First-principles data

According to DFT (r2SCAN), RhInGe in P-62m has a Ge 4s electron count per atom (filled states) of 1.4, a germanium 4s band centre (filled states only, Fermi level at zero) of -8.59 eV, a Ge 4p electron count per atom (filled states) of 2.6 and a germanium 4p band centre (filled states only, Fermi level at zero) of -3.92 eV.
At the DFT (r2SCAN) level, Hf4CoRu3 in Pmmm shows a Hf 5d electron count per atom (filled states) of 2.9, a hafnium 5d band centre (filled states only, Fermi level at zero) of -2.83 eV, a Co 3d electron count per atom (filled states) of 7.8, a cobalt 3d band centre (filled states only, Fermi level at zero) of -2.35 eV, a Ru 4d electron count per atom (filled states) of 7.4 and a ruthenium 4d band centre (filled states only, Fermi level at zero) of -2.79 eV.
At the DFT (r2SCAN) level, Fe2Pt in C2/m shows a Fe 3d electron count per atom (filled states) of 6.7, an iron 3d band centre (filled states only, Fermi level at zero) of -2.97 eV, a Pt 5d electron count per atom (filled states) of 9.0 and a platinum 5d band centre (filled states only, Fermi level at zero) of -3.90 eV.
According to DFT (r2SCAN), CrFe2GaN in C2/m has a Ga 4p electron count per atom (filled states) of 2.6, a gallium 4p band centre (filled states only, Fermi level at zero) of -3.51 eV, a N 2p electron count per atom (filled states) of 4.3 and a nitrogen 2p band centre (filled states only, Fermi level at zero) of -6.73 eV.
According to DFT (r2SCAN), PtGeSe in P213 has a Pt 5d electron count per atom (filled states) of 8.8, a platinum 5d band centre (filled states only, valence band top at zero) of -3.64 eV, a Ge 4s electron count per atom (filled states) of 1.5, a germanium 4s band centre (filled states only, valence band top at zero) of -8.31 eV, a Ge 4p electron count per atom (filled states) of 2.5 and a germanium 4p band centre (filled states only, valence band top at zero) of -3.41 eV.
According to r2SCAN+U, Rb2CuCr4O14·2H2O in P-1 has a Rb 4p electron count per atom (filled states) of 6.0, a rubidium 4p band centre (filled states only, valence band top at zero) of -8.00 eV, a Cu 3d electron count per atom (filled states) of 9.1, a copper 3d band centre (filled states only, valence band top at zero) of -2.87 eV, a Cr 3d electron count per atom (filled states) of 3.9 and a chromium 3d band centre (filled states only, valence band top at zero) of -3.55 eV.
At the r2SCAN+rVV10 level, wurtzite indium(III) antimonide shows an In 5s electron count per atom (filled states) of 1.1, an indium 5s band centre (filled states only, valence band top at zero) of -6.02 eV, an In 5p electron count per atom (filled states) of 1.8, a Sb 5s electron count per atom (filled states) of 1.5, an antimony 5s band centre (filled states only, valence band top at zero) of -9.43 eV and a Sb 5p electron count per atom (filled states) of 3.5.
According to r2SCAN+U, NaMgCo2F8 in Cmmm has a Co 3d electron count per atom (filled states) of 6.8, a cobalt 3d band centre (filled states only, valence band top at zero) of -4.20 eV, a F 2p electron count per atom (filled states) of 5.7 and a fluorine 2p band centre (filled states only, valence band top at zero) of -3.85 eV.
According to DFT (r2SCAN), MgBeS2 in P-4m2 has a S 3p electron count per atom (filled states) of 5.0 and a sulfur 3p band centre (filled states only, valence band top at zero) of -2.03 eV.
At the DFT (r2SCAN) level, Cu2ZnO4 in R3m shows a Cu 3d electron count per atom (filled states) of 9.0, a copper 3d band centre (filled states only, Fermi level at zero) of -3.32 eV, a Zn 3d electron count per atom (filled states) of 9.9, a zinc 3d band centre (filled states only, Fermi level at zero) of -4.85 eV, an O 2p electron count per atom (filled states) of 5.1 and an oxygen 2p band centre (filled states only, Fermi level at zero) of -3.37 eV.
According to r2SCAN+rVV10, C5H9N3S in P-1 has a S 3p electron count per atom (filled states) of 4.5 and a sulfur 3p band centre (filled states only, valence band top at zero) of -1.43 eV.
At the DFT (r2SCAN) level, CrPt6Al in P4/mmm shows a Cr 3d electron count per atom (filled states) of 4.9, a chromium 3d band centre (filled states only, Fermi level at zero) of -1.96 eV, a Pt 5d electron count per atom (filled states) of 8.9, a platinum 5d band centre (filled states only, Fermi level at zero) of -3.66 eV, an Al 3p electron count per atom (filled states) of 2.1 and an aluminum 3p band centre (filled states only, Fermi level at zero) of -5.09 eV.
According to DFT (r2SCAN), Zr2Pd3 in I4/mmm has a Zr 4d electron count per atom (filled states) of 2.9, a zirconium 4d band centre (filled states only, Fermi level at zero) of -2.69 eV, a Pd 4d electron count per atom (filled states) of 9.2 and a palladium 4d band centre (filled states only, Fermi level at zero) of -3.66 eV.
At the DFT (r2SCAN) level, Sr2Ag4GaAl3 in P-4m2 shows an Al 3p electron count per atom (filled states) of 2.6 and an aluminum 3p band centre (filled states only, Fermi level at zero) of -2.29 eV.
At the r2SCAN+U level, Cs2Pu2F7 in Cmmm shows a Cs 5p electron count per atom (filled states) of 5.9, a cesium 5p band centre (filled states only, Fermi level at zero) of -11.10 eV, a Pu 6d electron count per atom (filled states) of 0.8, a plutonium 6d band centre (filled states only, Fermi level at zero) of -7.89 eV, a Pu 5f electron count per atom (filled states) of 5.6 and a plutonium 5f band centre (filled states only, Fermi level at zero) of -1.48 eV.
According to DFT (r2SCAN), LaZrZn2 in P4/mmm has a La 5d electron count per atom (filled states) of 2.7, a lanthanum 5d band centre (filled states only, Fermi level at zero) of -1.58 eV, a La 4f electron count per atom (filled states) of 0.2, a lanthanum 4f band centre (filled states only, Fermi level at zero) of -0.99 eV, a Zr 4d electron count per atom (filled states) of 3.5 and a zirconium 4d band centre (filled states only, Fermi level at zero) of -1.65 eV.
According to DFT (r2SCAN), SrPtAuGa2 in P4/nmm has a Ga 4p electron count per atom (filled states) of 2.3 and a gallium 4p band centre (filled states only, Fermi level at zero) of -3.15 eV.
According to DFT (r2SCAN), Ba2Ag5In3 in Ibam has an In 5p electron count per atom (filled states) of 2.7 and an indium 5p band centre (filled states only, Fermi level at zero) of -2.14 eV.
According to DFT (r2SCAN), NdCoSb2 in P4/nmm has a Sb 5p electron count per atom (filled states) of 3.5 and an antimony 5p band centre (filled states only, Fermi level at zero) of -3.20 eV.
At the r2SCAN+U level, cerous oxide (Ce2O3) in P-3m1 shows a Ce 5d electron count per atom (filled states) of 1.2, a cerium 5d band centre (filled states only, valence band top at zero) of -4.70 eV, a Ce 4f electron count per atom (filled states) of 1.2, a cerium 4f band centre (filled states only, valence band top at zero) of -0.44 eV, an O 2p electron count per atom (filled states) of 4.8 and an oxygen 2p band centre (filled states only, valence band top at zero) of -4.12 eV.
According to r2SCAN+rVV10, C14H12CoF2O6 in P21/c has a Co 3d electron count per atom (filled states) of 7.2, a cobalt 3d band centre (filled states only, valence band top at zero) of -1.86 eV, a H 1s electron count per atom (filled states) of 0.6, a hydrogen 1s band centre (filled states only, valence band top at zero) of -7.25 eV, a C 2p electron count per atom (filled states) of 2.6 and a carbon 2p band centre (filled states only, valence band top at zero) of -5.80 eV.
According to DFT (r2SCAN), LaSc2MgPt2 in P-3m1 has a La 5d electron count per atom (filled states) of 2.4, a lanthanum 5d band centre (filled states only, Fermi level at zero) of -1.88 eV, a La 4f electron count per atom (filled states) of 0.1, a lanthanum 4f band centre (filled states only, Fermi level at zero) of -1.83 eV, a Sc 3d electron count per atom (filled states) of 1.9 and a scandium 3d band centre (filled states only, Fermi level at zero) of -2.14 eV.
According to r2SCAN+U, Rb2NaNpBr6 in P21/c has a Rb 4p electron count per atom (filled states) of 6.0, a rubidium 4p band centre (filled states only, valence band top at zero) of -10.41 eV, a Np 6d electron count per atom (filled states) of 1.7, a Np 5f electron count per atom (filled states) of 4.2, a neptunium 5f band centre (filled states only, valence band top at zero) of -0.32 eV and a Br 4p electron count per atom (filled states) of 5.5.
According to r2SCAN+rVV10, Ba4AsOTe in Cmcm has an O 2p electron count per atom (filled states) of 5.3, an oxygen 2p band centre (filled states only, Fermi level at zero) of -4.41 eV, a Te 5s electron count per atom (filled states) of 1.8, a tellurium 5s band centre (filled states only, Fermi level at zero) of -12.29 eV, a Te 5p electron count per atom (filled states) of 5.2 and a tellurium 5p band centre (filled states only, Fermi level at zero) of -4.06 eV.